Calculated properties

cubic Ti-Fe-Ni-Zn compound TiFeNiZn in F-43m, #216 | DFT (r2SCAN) | interband contribution to ε2 at 3 eV: 20 | interband contribution to ε2 at 5 eV: 7.8
Ba2Ga7Si in P-4m2 | DFT (r2SCAN) | interband contribution to ε2 at 0.5 eV: 47 | interband contribution to ε2 at 0.75 eV: 27 | interband contribution to ε2 at 1 eV: 25 | interband contribution to ε2 at 1.25 eV: 27 | interband contribution to ε2 at 1.5 eV: 30 | interband contribution to ε2 at 2 eV: 26
orthorhombic Y-Mg-Pt compound YMgPt in Pnma, #62 | DFT (r2SCAN) | interband contribution to ε2 at 3 eV: 7.3 | interband contribution to ε2 at 5 eV: 5.5
NiCu5Zn in Cm | DFT (r2SCAN) | interband contribution to ε2 at 0.5 eV: 36 | interband contribution to ε2 at 0.75 eV: 15 | interband contribution to ε2 at 1 eV: 14 | interband contribution to ε2 at 1.25 eV: 16 | interband contribution to ε2 at 1.5 eV: 16 | interband contribution to ε2 at 2 eV: 15
Pd2Au3In2 in C2/m | DFT (r2SCAN) | interband contribution to ε2 at 3 eV: 9.7 | interband contribution to ε2 at 5 eV: 5.6
tetragonal La₂O₂Sb₃Sr₄ in I4/mmm, #139 | r²SCAN+rVV10 | interband contribution to ε2 at 3 eV: 7.0 | interband contribution to ε2 at 5 eV: 7.5
tetragonal Ti-Mn-Pd compound TiMnPd₂ in I4/mmm, #139 | DFT (r2SCAN) | interband contribution to ε2 at 3 eV: 18 | interband contribution to ε2 at 5 eV: 8.3
Sr3Pd2Au3 in Cmcm | DFT (r2SCAN) | interband contribution to ε2 at 0.5 eV: 54 | interband contribution to ε2 at 0.75 eV: 38 | interband contribution to ε2 at 1 eV: 22 | interband contribution to ε2 at 1.25 eV: 13 | interband contribution to ε2 at 1.5 eV: 13 | interband contribution to ε2 at 2 eV: 10
TaNb14Rh in P4/mmm | DFT (r2SCAN) | interband contribution to ε2 at 3 eV: 17 | interband contribution to ε2 at 5 eV: 17
rhombohedral lanthanum platinum antimonide LaPt₅Sb in R-3, #148 | DFT (r2SCAN) | interband contribution to ε2 at 0.5 eV: 50 | interband contribution to ε2 at 0.75 eV: 51 | interband contribution to ε2 at 1 eV: 51 | interband contribution to ε2 at 1.25 eV: 39 | interband contribution to ε2 at 1.5 eV: 35 | interband contribution to ε2 at 2 eV: 27
tetragonal mercury cadmium selenide Hg₄CdSe₅ in I-4m2, #119 | r²SCAN+rVV10 | interband contribution to ε2 at 3 eV: 6.5 | interband contribution to ε2 at 5 eV: 6.3
cubic cesium tin bromide Cs₃Sn₄Br₁₂ in Im-3m, #229 | r²SCAN+rVV10 | interband contribution to ε2 at 0.5 eV: 0.18 | interband contribution to ε2 at 0.75 eV: 0.08 | interband contribution to ε2 at 1 eV: 0.04 | interband contribution to ε2 at 1.25 eV: 0.03 | interband contribution to ε2 at 1.5 eV: 0.01 | interband contribution to ε2 at 2 eV: 0.27
tetragonal Hf-Al compound HfAl₂ in I4₁/amd, #141 | DFT (r2SCAN) | interband contribution to ε2 at 0.5 eV: 58 | interband contribution to ε2 at 0.75 eV: 44 | interband contribution to ε2 at 1 eV: 35 | interband contribution to ε2 at 1.25 eV: 32 | interband contribution to ε2 at 1.5 eV: 30 | interband contribution to ε2 at 2 eV: 24
tetragonal W-Fe-Ir compound WFe₂Ir in I-4m2, #119 | DFT (r2SCAN) | interband contribution to ε2 at 3 eV: 28 | interband contribution to ε2 at 5 eV: 11
hexagonal BiC₂MgZr₄ in P-6m2, #187 | DFT (r2SCAN) | interband contribution to ε2 at 0.5 eV: 54 | interband contribution to ε2 at 0.75 eV: 36 | interband contribution to ε2 at 1 eV: 29 | interband contribution to ε2 at 1.25 eV: 28 | interband contribution to ε2 at 1.5 eV: 19 | interband contribution to ε2 at 2 eV: 15
monoclinic barium palladium indium germanide Ba₂Pd₆InGe in C2/m, #12 | DFT (r2SCAN) | interband contribution to ε2 at 0.5 eV: 39 | interband contribution to ε2 at 0.75 eV: 33 | interband contribution to ε2 at 1 eV: 20 | interband contribution to ε2 at 1.25 eV: 18 | interband contribution to ε2 at 1.5 eV: 16 | interband contribution to ε2 at 2 eV: 19
orthorhombic La-Rh-Ga compound LaRhGa₄ in Cmcm, #63 | DFT (r2SCAN) | interband contribution to ε2 at 3 eV: 12 | interband contribution to ε2 at 5 eV: 8.1
PaRu3Ga2 in P-3m1 | DFT (r2SCAN) | interband contribution to ε2 at 0.5 eV: 21 | interband contribution to ε2 at 0.75 eV: 17 | interband contribution to ε2 at 1 eV: 22 | interband contribution to ε2 at 1.25 eV: 28 | interband contribution to ε2 at 1.5 eV: 28 | interband contribution to ε2 at 2 eV: 22
orthorhombic yttrium platinum sulfide Y₇Pt₂S₂ in Imm2, #44 | DFT (r2SCAN) | interband contribution to ε2 at 3 eV: 6.7 | interband contribution to ε2 at 5 eV: 7.8
NiRh2Ir2 in Immm | DFT (r2SCAN) | interband contribution to ε2 at 0.5 eV: 212 | interband contribution to ε2 at 0.75 eV: 141 | interband contribution to ε2 at 1 eV: 97 | interband contribution to ε2 at 1.25 eV: 62 | interband contribution to ε2 at 1.5 eV: 49 | interband contribution to ε2 at 2 eV: 36
orthorhombic GeSbSc₂ in Cmcm, #63 | DFT (r2SCAN) | interband contribution to ε2 at 3 eV: 14 | interband contribution to ε2 at 5 eV: 8.9
AgTe2Se4 in P-1 | r²SCAN+rVV10 | interband contribution to ε2 at 3 eV: 21 | interband contribution to ε2 at 5 eV: 2.7
tetragonal calcium aluminum silicide CaAlSi in I4₁md, #109 | DFT (r2SCAN) | interband contribution to ε2 at 3 eV: 17 | interband contribution to ε2 at 5 eV: 7.3
Zn17Ga2 in R-3m | DFT (r2SCAN) | interband contribution to ε2 at 3 eV: 8.5 | interband contribution to ε2 at 5 eV: 1.8